B solute at the Σ5(001) twist GB in bcc W, interstitial, 1.0 solute atoms/nm² | r2SCAN meta-GGA | minimum B-W distance 2.23 Å | B solute Bader net charge -1.20 e | GB expansion along the plane normal, referenced to the clean GB 0.04 Å
amorphous mixed oxide of indium, gallium and zinc in the atomic proportions 3:1:1, In atom (neighbours O at 2.15, 2.18, 2.21, 2.23, 2.24 and 2.29 Å; nearest metal Zn at 3.14 Å; 2.35 Å from the defect) at interstitial H (charge +1; as a hydroxyl; nearest metals In at 2.4 Å, Zn at 2.5 Å, Zn at 2.6 Å, In at 2.6 Å and In at 2.6 Å) | LAK on r2SCAN geometries (remark: such values missed their lab check, which had only other elements; a learned potential made the glass) | quadrupole coupling constant C_Q of ¹¹⁵In 178 MHz | quadrupolar asymmetry parameter ηQ 0.14
clean (100) facet of the cubic polymorph of TaN (distorted structure), O atom (bonded to H, and to Ta of the surface) of intact adsorbed OH, θ = 0.65 nm⁻² | RPBE ΔSCF on r2SCAN+rVV10 geometries (remark: its lab check passed, but had no case like this; the thin slab distorts; the surface is metastable, as it has a lower form; the slab is probably too thin, so it may be 0.4 eV off) | BE(O 1s) relative to the Fermi edge with single-line experimental calibration 531.36 eV
an α-In2Se3-type monolayer of Al2SSe2 (Se-Al-S-Al-Se from the bottom), in a form with sixfold metals and the middle anion centred (AbCaB), on the polar form's lattice | r2SCAN+rVV10 (remark: not checked against measurements) | relative energy with respect to the polar structure 458.91 meV per 5-atom cell
outdiffusion of nitrogen at the NiSi2(111) surface with Si termination, θ_N = 5.9 nm⁻² (3 atoms/cell), least-bound atom, IS: lowest minimum at depth 2.58–5.16 Å, FS: lowest subsurface minimum at depth ≤ 2.58 Å, rest of the adlayer still adsorbed | BEEF-vdW on rescaled rev-vdW-DF2 geometries (remark: not checked against measurements; the layer reconstructs the surface, and other reconstructions may be lower; a whole plane shifted sideways, so it may depend on the slab's size; not the effective barrier, as the route passes a lower minimum that would trap the atom) | energy of the saddle point relative to the starting site, without zero-point energy 0.39 eV
Ga-Zn-O in the amorphous phase (Ga:Zn at. ratio 1:2), O atom (bonded to 1 Ga and 3 Zn at 1.89 to 2.01 Å), pristine structure from quench run 5 | HSE06 on r2SCAN geometries (remark: such values missed their lab check; a learned potential made the glass) | C_Q(¹⁷O) -2.40 MHz
shorted FeCAP made of (001)-oriented Pca21 ZrO2 and (111)-oriented, titanium-terminated TiN electrodes, 8 cation planes thick, rock-salt TiN strained to fit the film, abrupt single-domain model, polarization counted from cubic fluorite, with 1/2 H added for each outermost cation at its top interface | RPBE on r2SCAN+rVV10 geometries (remark: not checked against measurements) | ΔE (Pup state minus P_down state) -0.13 J m-2
amorphous mixed oxide of indium, gallium and zinc in the atomic proportions 1:4:1, O atom (bonded to 3 Ga; 3.14 Å from the defect) at interstitial H (charge +1; as a hydroxyl; nearest metals Ga at 2.3 Å, Ga at 2.4 Å, Zn at 2.5 Å, Zn at 2.6 Å and Ga at 3.1 Å) | r2SCAN meta-GGA (remark: such values missed their lab check; a learned potential made the glass) | C_Q(¹⁷O) 5.91 MHz | quadrupolar asymmetry parameter ηQ 0.56
bare Si(111), with adatoms and rest atoms (2×2), surface Si atom (bonded to 3 Si, and to B of the adsorbate; 1.2 Å below the adsorbate-free surface's top heavy atom) beside reacted BCl3 (split into BCl2 (on Si) and Cl (on Si)), θ = 0.65 nm⁻² | PBEsol ΔSCF on r2SCAN+rVV10 geometries (remark: its lab check passed, but had no case like this; the real surface's full reconstruction is left out; other products may be lower) | Si 2p3/2 binding energy (referenced to the vacuum level of the adsorbate-free surface, calibrated to one measured line) 104.09 eV | silicon 2p3/2 core-electron binding energy shift (ΔCEBE) from the same level in the substrate -0.14 eV
clean (110) surface of InP, reaction As(CH3)3(g) → As(CH3)2* + CH3* (dissociative adsorption; As(CH3)2 goes to the P atom and CH3 to the In atom) at two bonded surface atoms (bare In and bare P), in-plane supercell area of 1.47 nm² | r2SCAN+rVV10 (remark: charges from the smooth valence density) | Bader net charge of the atoms supplied by the gas, at the transition state 0.02 e | q_Bader of the atoms that came from the gas, with the products adsorbed -0.22 e
gaseous HfCp2H2, name: bis(cyclopentadienyl)dihydridohafnium | G0W0@ωB97X-D3(BJ)//ωB97X-D3(BJ) (remark: not checked against measurements) | binding energy of occupied level 7, counted from the highest, with levels of like energy grouped 13.1 eV | binding energy of occupied level 8, counted from the highest, with levels of like energy grouped 13.3 eV | binding energy of occupied level 9, counted from the highest, with levels of like energy grouped 14.0 eV | binding energy of occupied level 10, counted from the highest, with levels of like energy grouped 14.2 eV | binding energy of occupied level 11, counted from the highest, with levels of like energy grouped 17.7 eV | binding energy of occupied level 12, counted from the highest, with levels of like energy grouped 18.2 eV
adsorbate-free (111) surface of CoSi2 with Si/Co/Si as its top three atomic layers, surface Co atom (bonded to 7 Si, and to Ga of the adsorbate; 0.6 Å below the adsorbate-free surface's top heavy atom) beside reacted GaCl3 (split into Cl2Ga (on Co and Si) and Cl (on Co and Si)), θ = 0.91 nm⁻² | RPBE ΔSCF on r2SCAN+rVV10 geometries (remark: its lab check passed, but had no case like this; its calibration, in a metal, may not carry over; other products may be lower) | BE(Co 2p3/2) relative to the Fermi edge with single-line experimental calibration 778.55 eV
In–O bond cleavage in In(OH)F(H2O)-OIn(OH)2(H2O) (a cluster model of In2O3) by HF2⁻ in aqueous solution, 1 M etchant, 3 more waters treated explicitly, bond from the metal to the incoming group forms first | PBE0-D3(BJ)/SMD//B3LYP-D4 (remark: this method missed its lab check; includes the metal's uptake of water; the metal may hold too few waters; forms with a further bridge, which can be much lower, were left out) | G(product complex) − G(separated reactants) at 25 °C -46.9 kJ mol⁻¹
the aqueous cleavage of the Si-H bond of Si-H on the dimer of a nine-atom cage cut from Si(100) and capped with H (a cluster model of silicon) by HF with H3O⁺, 3 further explicit waters, etchant at 1 mol/L, its parts already together, direct path with no adduct | ωB97M-V/SMD//B3LYP-D4 (remark: this method missed its lab check) | Gibbs free energy of activation ΔG‡ at 25 °C for the greatest climb from the reactants or any previously reached minimum 137.6 kJ mol⁻¹ | log10 of the pseudo-first-order Eyring rate constant per bond in s⁻¹ at 25 °C and 1 mol/L preassociated etchant -11.3
first intermediate in the aqueous cleavage of the Si-Si bond of SiH2F-SiH3 (a cluster model of silicon) by F⁻ with NH4⁺, 3 further explicit waters, etchant at 1 mol/L, its parts already together, associative path; at this point: adduct | ωB97M-V/SMD//B3LYP-D4 | Si-Si WBO (bond to leaving group) 0.95 | IAO net charge q(Si) of the central atom 0.95 e | IAO charge on the leaving Si 0.30 e
gaseous nacnac, name: the neutral radical of the N,N'-dimethyl-2,4-pentanediiminato ligand | binary-encounter-Bethe (BEB) theory on G0W0 levels//ωB97X-D3(BJ) (remark: not checked against measurements) | position of the maximum in the electron ionisation cross-section 74 eV
Si2Cl6/CoSi(100) (Co/Si termination, acac precoverage 2.6 × 10¹⁴ cm⁻²), 1.56 nm² cell, acac: acetylacetonate | r2SCAN+rVV10//rev-vdW-DF2 (remark: the slab's lower magnetic state isn't used; a rough estimate, and no saddle) | penetration barrier through the adlayer, relative to the gas-phase molecule 1.61 eV
sapphire (aluminum oxide), pair made of Ca on the Al site and Ge on the Al site, spin-1/2 center with charge +1 and roughly C1 symmetry | DD-PBE0 on HSE06 geometries | total aluminum spin population -0.02 electrons | total calcium spin population 0.01 electrons | total germanium spin population 0.00 electrons | total oxygen spin population 1.00 electrons
orthorhombic IrSi (iridium monosilicide) in Pnma, Rh on the Ir site | r2SCAN meta-GGA (remark: not checked against measurements) | Rh impurity formation energy, referenced to bulk Rh and bulk Ir -0.29 eV
Mo replacing Al at the (211) twin in θ CuAl2, area per solute atom of 0.74 nm² | r2SCAN meta-GGA (remark: not checked against measurements) | solute-induced change in the work of separation per solute atom in the Rice-Wang model, lowest-energy site on either fracture surface (negative = embrittling) 0.68 eV | change in ideal work of separation per area, solute in its most stable free-surface site on either side 0.15 J m-2 | fracture-surface segregation energy, lowest over the sites of both surfaces, relative to substitutional solute in bulk CuAl2 (negative = attractive) -0.21 eV
cubic yttria in Ia-3, Cu on the Y site, Y site, CN = 6 (O), d_avg = 2.28 Å, M = 1 μB (q = +1), 2 μB (q = 0), metastable at q = 0 | HSE06 hybrid DFT (remark: the host also self-traps holes; such barriers missed their lab check, and real ones can be far lower) | classical activation energy for hole capture at charge 0, from the CC diagram 0.00 eV | Marcus barrier for hole capture in charge state 0 0.01 eV
gas-phase dissociation MnCp(CO)(PF3) → MnCp(PF3) + CO | ωB97M-V//ωB97X-D3(BJ) (remark: not checked against measurements; a ground state's spin is unsure) | bond dissociation energy at 0 K 1.10 eV
clean Al(111), ordered monolayer of the carboxylic acid C5H10O2 (R-COOH → RCOO* + ½ H2, R = butyl), packing density 4.15 molecules/nm², 2 per supercell | rev-vdW-DF2 (remark: this kind of calculation missed its lab check; such changes were mostly too negative; a thicker slab binds a little more weakly) | work function difference (coated minus uncoated) -1.63 eV
gas-phase reaction InMe2(OtBu) → InMe(OtBu) + Me | a collision-limit estimate on ωB97M(2)//PBE0-D3(BJ) (remark: not checked against measurements) | log10 of an upper bound on the high-pressure rate constant in s⁻¹ at 400 °C -1.9
tetragonal ordered In0.5Al0.5P in P-4m2, Ce on the In site | r2SCAN meta-GGA | no. of unpaired electrons for defect charge +1 0.0 | no. of unpaired electrons for defect charge 0 1 | on-site magnetic moment of Ce in the 0 charge state, integrated over the PAW sphere 0.94 μB
PtCl2(CO)2···GeH3 pre-reaction complex for gas-phase abstraction leading to PtCl(CO)2 + GeH3Cl, 2S+1 = 2 | r2SCAN-D4//ωB97X-D3(BJ) (remark: not checked against measurements; strong spin-orbit coupling is left out) | ΔH_298 with respect to the isolated reactants -34.0 kJ mol⁻¹
SiH3Br* → SiH3* + Br* elementary reaction on Si-terminated ZrSi2 ((021) facet, axes c < a < b) | harmonic transition-state theory on rev-vdW-DF2 (remark: this method missed its lab check on barriers) | log10 of the forward rate constant in s⁻¹ at 200 °C 11.0 | log10 of the forward rate constant in s⁻¹ at 300 °C 11.2 | log10 of the forward rate constant in s⁻¹ at 400 °C 11.3 | log10 of the reverse rate coefficient in s⁻¹ per surface site at 300 °C, for unit coverages of the reacting species -3.0 | log10 of the reactive sticking coefficient at 300 °C -0.6
post-reaction complex for the gas-phase ligand metathesis NbF5 + SiCl(CH3)3 → NbClF4 + SiF(CH3)3, singlet state | r2SCAN-D4//ωB97X-D3(BJ) (remark: not checked against measurements) | ΔH_298 with respect to the isolated reactants -67.0 kJ mol⁻¹
4H-silicon carbide in P63mc, pair made of a Si antisite on the C site and a Si antisite on the C site, 4H host, defect with charge +2 and Cs point-group symmetry | PBEsol at r2SCAN's lattice | mean separation of the defect's silicon atom from 3 neighbouring silicon atoms 2.190 Å
F-43m SiGe host with manganese incorporated at 3.12% of the silicon lattice positions (7.3×10²⁰ cm⁻³), ordered alloy, periodic dopants in charge state q = 0, undoped lattice parameters from r2SCAN, w/o SOC | LAK on r2SCAN geometries (remark: not checked against measurements) | calculated band gap of the pristine host 1.112 eV
tetragonal ZrSiO4 (zirconium orthosilicate) in I41/amd, pair made of La on the Zr site and a missing O atom, defect charge of +1 | r2SCAN meta-GGA (remark: such values missed their lab check, which had only other elements) | initial-state Zr 3d BE shift vs. pristine bulk (one atom, 3.0 Å from defect center) 0.44 eV
bare InP(110) surface, neutral Mg atom on In's site, A = 1.47 nm² per surface cell | rev-vdW-DF2//r2SCAN+rVV10 (remark: r2SCAN+rVV10 missed its lab check) | energy change on moving the atom from the sixth layer to the top layer 0.12 eV | energy change on moving the atom from the sixth layer to the second layer 0.06 eV | energy change on moving the atom from the sixth layer to the third layer 0.01 eV | energy of the atom in the fourth layer relative to the sixth layer -0.01 eV